## the gas-phase abstraction CoCl2 + CH3 → CoCl + CH3Cl
transition-state theory with Eckart tunneling on PBE0-D3(BJ)//ωB97X-D3(BJ) results
remark: not checked against measurements; part of the path wasn't followed, so the barrier may be higher
common logarithm of the high-pressure limiting rate coefficient in cm³ molecule⁻¹ s⁻¹ at 100 °C: -16.5
common logarithm of the high-pressure limiting rate coefficient in cm³ molecule⁻¹ s⁻¹ at 200 °C: -15.0
common logarithm of the high-pressure limiting rate coefficient in cm³ molecule⁻¹ s⁻¹ at 300 °C: -14.1
common logarithm of the high-pressure limiting rate coefficient in cm³ molecule⁻¹ s⁻¹ at 400 °C: -13.6

## CHCC(C)CHCHC/Ir(211)
rev-vdW-DF2 results
remark: this method missed its lab check
formation energy (reference species: CH4(g), H2(g)): 7.13 eV

## AlN(0001) surface terminated by NH2 on three quarters of the top Al and by NH3 on the remaining quarter, 3-hexyne adsorbed, 1.00 nm² of surface per supercell
r2SCAN+rVV10 results
remark: the polar slab has an unscreened field
closest H···H contact between the adsorbed molecule and the surface: 2.24 Å
net molecular charge in the adsorbed state (Bader partitioning): -0.01 e

## an isolated pair of neutral Sr and Ba atoms, lowest electronic state found, relative to the separate atoms
scalar-relativistic Hartree-Fock results
remark: not checked against measurements
interaction energy ΔE_int at 3.75 Å: 0.265 eV

## interstitial H at the Σ11 (113)[1-10] symmetric tilt grain boundary in L12 Al3Sc, one solute atom per 1.11 nm²
RPBE results
remark: not checked against measurements
minimum segregation energy over all sites, referenced to an interstitial site in bulk Al3Sc (negative = attractive): -0.73 eV

## pristine Cu(100), ordered monolayer of the amine C8H19N (R-NH2 → RNH2*, R = octyl)
r2SCAN+rVV10 on rev-vdW-DF2 geometries results
remark: not checked against measurements; a small difference, which magnifies errors; at one density or more, not every molecule is bonded to the surface
reaction energy per additional molecule as coverage goes from 3.94 to 4.51 nm⁻² (negative if favourable): -0.4 eV
reaction energy per additional molecule as coverage goes from 4.51 to 5.26 nm⁻² (negative if favourable): -1.3 eV

## gas-phase dissociative ionization e⁻ + Al(OMe) → Al⁺ + OCH3 + 2 e⁻
r2SCAN-D4//ωB97X-D3(BJ) results
remark: not checked against measurements
thermochemical threshold at 0 K: 10.96 eV

## polar orthorhombic (Pca21) ZrO2 with Be on 3.12% of the cation sites and compensating vacancies on 1.56% of the O sites, (111) film at -2% biaxial strain, one quasi-random Zr31BeO63 cell, single domain, axis 1 the long one and 3 along the polarization as counted from fluorite
r²SCAN results
remark: not checked against measurements
stiffness tensor element c44: 84 GPa
stiffness tensor element c55: 89 GPa
stiffness tensor element c66: 119 GPa

## clean β-Ga2O3(010) surface, surface Ga atom (bonded to 3 O, and to O of the adsorbate; 0.1 Å below the adsorbate-free surface's top heavy atom) beside reacted hexafluoroacetylacetone (enol) (split into C5HF6O2 (on Ga and O) and H (on O)), surface concentration Γ = 0.73 nm⁻²
PBEsol ΔSCF on r2SCAN+rVV10 geometries results
remark: its lab check passed, but had no case like this; the surface is metastable, as it has a lower form; its calibration, in a metal, may not carry over; other products may be lower
Ga 2p3/2 binding energy (referenced to the vacuum level of the adsorbate-free surface, calibrated to one measured line): 1123.25 eV

## the Mo vacancy on Al/Mo-terminated A15 Mo3Al(100), ideal cut, lowest-energy termination
r²SCAN results
remark: not checked against measurements; a lower path may exist; may include the magnetism of the slab's underside; uses lower magnetic states in which it wasn't relaxed; this ideal face wouldn't be stable in equilibrium
Vineyard attempt frequency (along the faster of two perpendicular surface axes): 84 THz
magnitude of the saddle's imaginary frequency (along the faster of two perpendicular surface axes): 2.7 THz

## freestanding (101)-oriented tetragonal Hf0.5Zr0.5O2 (P42/nmc) thin film with a thickness of 6 cation layers, indices based on a 3.6 × 3.6 × 5.2 Å unit cell, layered Hf/Zr ordering, 2 adsorbed H2O per face, 45 Å² surface cell
r2SCAN+rVV10 results
remark: not checked against measurements; sensitive to the arrangement of H
mean d(M–O_3c) on the higher-E_vac face: 2.14 Å
mean Bader charge on O atoms coordinated to 3 cations on the higher-vacuum-level face: -1.32 e
mean d(M–O_4c) on the higher-E_vac face: 2.26 Å
mean Bader charge on O atoms coordinated to 4 cations on the higher-vacuum-level face: -1.35 e
average bond length d of OH with 1 cation neighbor on the higher-vacuum-level side: 2.01 Å
mean q_Bader of OH bound to 1 cation (face with higher E_vac): -0.66 e

## zinc-blende GeSi, Ge-site P, ordered cell, defect charge +1, defect density 1e20 cm⁻³, scattering by free carriers not included
HSE06 (partly with r2SCAN force constants) + T-matrix and Boltzmann transport results
remark: the same calculation in r2SCAN missed its lab check on dopants that give free carriers; the real, disordered material conducts heat much less well
lattice thermal conductivity at 300 K with defect scattering from the mass difference only: 98.8 W/m-K
phonon thermal conductivity at 300 K with defect-induced force-constant changes but no mass difference: 120 W/m-K

## the aqueous equilibrium C4H5O5⁻ ⇌ C4H4O5²⁻ + H⁺, ligand, in any protonation state: L-malate
r2SCAN-D4/SMD//B3LYP-D4 with 12 explicit outer waters results
remark: the method's mean absolute error on like measurements is 2.0 log units
pKa value at 25 °C: 2.2

## clean NiO(100), etch step CH3Cl(g) → CH3 (on 1 Ni) + Cl (on 1 Ni) (CH3Cl breaking its C-Cl bond), periodic surface cell, 1.38 nm² in area
transition-state theory on RPBE//r2SCAN+rVV10 results
remark: not checked against measurements; a structure isn't fully relaxed; its electronic state is in doubt; no Hubbard U
log10 of the reaction rate per free site (s⁻¹) from the gas at 1 Torr and 25 °C: -23.2
log10 of the reaction rate per free site (s⁻¹) from the gas at 1 Torr and 250 °C: -11.6
log10 of the reaction rate per free site (s⁻¹) from the gas at 1 Torr and 600 °C: -5.1

## cation-codoped polar orthorhombic ZrO2 containing Si (6.25% of cation sites) and Ce (6.25% of cation sites), σ = 0, Zr28Si2Ce2O64 SQS (one configuration), monodomain, direction 1 = longest axis, direction 3 = +P defined from the fluorite structure
LDA results
remark: not checked against measurements
piezoelectric tensor component d33: -4.6 pm/V
piezoelectric tensor component d31: -1.2 pm/V
piezoelectric tensor component d32: -3.0 pm/V
piezoelectric tensor component d15: -1.7 pm/V
piezoelectric tensor component d24: 13.4 pm/V
effective thin-film piezoelectric constant d33,f, clamped in plane, along c: -6.14 pm/V

## wurtzite GaN with 41.7% Sc on the cation sublattice, -2% biaxially strained (0001) film, disorder represented by a single Ga28Sc20N48 SQS, concerted polarization flip through the flat-layered hexagonal structure
r2SCAN+rVV10 results
transition-state cell volume normalised by the number of cation sites: 22.86 Å3
axial ratio c/a of the saddle-point configuration: 1.515
calculated band-gap energy (at the transition state): 2.5 eV

## substitutional Sb atom in the top layer of Mo(110)
BEEF-vdW on rescaled rev-vdW-DF2 geometries results
remark: the same calculation in rev-vdW-DF2 missed its lab check on pure metals
substitutional impurity formation energy (μ_Sb set by gaseous SbH3 minus 3/2 H2, μ_Mo by bulk solid Mo): -3.16 eV
energy of segregation from the corresponding site 4.4 Å deep to this site (negative if favorable): -2.58 eV

## isolated Al⁰–Rh⁰ atom pair, energetically lowest electronic state obtained
scalar-relativistic r2SCAN results
E_HOMO at R = 0.5 Å: -4.65 eV
E_HOMO at R = 0.6 Å: -5.42 eV
E_HOMO at R = 0.7 Å: -5.43 eV
E_HOMO at R = 0.8 Å: -4.65 eV
E_HOMO at R = 0.9 Å: -4.07 eV
E_HOMO at R = 1 Å: -3.41 eV

## amorphous In-Ga-Zn oxide (In:Ga:Zn = 5:1:6), O atom (bonded to 2 In and 2 Zn; 3.57 Å from the defect) at an O vacancy (charge 0; the missing O was bonded to 2 In and 1 Ga; nearest metals Ga at 1.5 Å, In at 1.8 Å, Zn at 3.2 Å, In at 3.3 Å and Zn at 3.4 Å)
r²SCAN results
remark: not checked against measurements; a learned potential made the glass; includes a lasting rearrangement of the glass; with the core hole its sign may differ
O 1s binding energy shift in the initial-state approximation, relative to the O mean in the pristine film: -0.26 eV
initial-state ΔBE(O 1s) vs. the same atom without the defect: -0.29 eV

## bare m-ZrO2(-111) surface, C atom (in C9H24HfN3; bonded to 2 H, N and C; one of 3 alike) of the adsorbed product of the step Hf(NEtMe)4 → Hf(NEtMe)3* + NEtMe*, surface concentration Γ = 0.75 nm⁻²
r2SCAN ΔSCF on r2SCAN+rVV10 geometries results
remark: not checked against measurements; the product may have lower forms
XPS chemical shift of C 1s vs. C bonded to 2 H, N and C in Hf(NEtMe)4(g): -0.09 eV
initial-state part of the C 1s shift (relative to C bonded to 2 H, N and C in gaseous Hf(NEtMe)4): 1.04 eV
final-state (screening) part of the C 1s shift (relative to C bonded to 2 H, N and C in gaseous Hf(NEtMe)4): -1.13 eV

## Pb2ZrTiO6 (No. 160), Cr interstitial defect
DD-RSH-CAM results
remark: a lower state may be missing; less sure for a partly filled d or f shell; this method missed its lab check
(3+/4+) charge transition level above the VBM: 0.33 eV
(3+/4+) charge transition level below the CBM: 4.06 eV
(2+/3+) charge transition level above the VBM: 2.25 eV
(2+/3+) charge transition level below the CBM: 2.14 eV

## aqueous conversion of [WF6(H2O)] (capped trigonal prismatic, singlet) to [WF6] (octahedral, singlet), atom balance closed with H2O(liq)
ωB97M-V/SMD//B3LYP-D4 with no outer waters results
remark: not checked against measurements
standard Gibbs free energy change at 25 °C: -4.6 kJ/mol

## MoSi2 (No. 139), free-standing 0.23 nm thick (110) film, 1 ML, T = 300 K, I ∥ [1-10]
r²SCAN results
remark: not checked against measurements; magnetic here, unlike the bulk, perhaps spuriously
ballistic conductance per unit width: 4.90 G₀/nm
specific ballistic conductance G_b/A: 1.68 ×10¹⁵ S/m²
specific ballistic conductance (G/A) divided by its bulk value: 14.9
relative conductivity σ/σ_bulk (constant-τ approximation, same τ for both): 21.7
majority-spin fraction of the ballistic conductance: 45 %

## ZrN (No. 225), Li interstitial defect
RPBE on r2SCAN geometries results
remark: not checked against measurements
Li defect formation energy (reference: elemental bulk Li): 4.06 eV